{"formula": "dissociation of adsorbed N2H4 into adsorbed NH2NH and H on Ru(0001)", "xc": "harmonic transition-state theory on RPBE//rev-vdW-DF2", "log10 of the forward rate constant in s⁻¹ (200 °C)": 5.7, "log10 of the forward rate constant in s⁻¹ (300 °C)": 7.1, "log10 of the forward rate constant in s⁻¹ (400 °C)": 8.0, "log10 of the backward rate constant in s⁻¹ (300 °C, per site at unit coverages)": 1.1, "log10 of the reaction probability per collision from the gas (300 °C)": -3.7}
{"formula": "reaction Mo((CH3)3CN)2(N(CH3)2)2* → Mo((CH3)3CN)2(N(CH3)2)* + N(CH3)2* on Mo(110)", "xc": "harmonic transition-state theory on rev-vdW-DF2", "remark": "this method missed its lab check on barriers", "log10 of the forward rate constant in s⁻¹ (200 °C)": 5.7, "log10 of the forward rate constant in s⁻¹ (300 °C)": 7.1, "log10 of the forward rate constant in s⁻¹ (400 °C)": 8.0, "log10 of the backward rate constant in s⁻¹ (300 °C, per site at unit coverages)": -3.4, "log10 of the reaction probability per collision from the gas (300 °C)": 0.0}